{"compound": "thiophene adsorbed on α-quartz SiO2(0001) with 9.7 geminal silanols per nm²", "system": "adsorbed without dissociation, 0.70/nm²", "method": "r2SCAN+rVV10", "shortest nonbonded distance from adsorbate S to surface O [Å]": 3.39}